DFT results

| formula | system | method | remark | HOMO energy relative to the polar Pca2_1 film, anion-aligned [eV] | conduction band minimum relative to that of the polar Pca21 film (aligned at the anions) [eV] |
|---|---|---|---|---|---|
| antipolar Pbca phase of Hf0.5Zr0.5O2 with La substituted on 6.25% of the cation sites and 1.56% of the O sites vacant for charge compensation | +3% biaxial strain relative to the polar phase's (111) plane, lowest-energy orientation for this phase, one Hf15Zr15La2O63 SQS cell | HSE06 on r2SCAN+rVV10 geometries | not checked against measurements | -0.03 | 0.31 |
| Hf0.5Zr0.5O2 (Pbcn, SG 60) with cerium at 6.25% of cation sites | +2% biaxial strain relative to the polar phase's (111) plane, lowest-energy orientation for this phase, one Hf15Zr15Ce2O64 SQS cell | HSE06 on r2SCAN+rVV10 geometries | not checked against measurements | -0.21 | -0.09 |